According to PET-MAD-S 1.6 (machine-learned potential), a sheet of Zr2Te3Se (remark: doubtful: the cell and its end members may not have kept one structure) has an E_mix (reference: ZrTe2 and ZrSe2 sheets of the same type) of 4.914 meV/atom.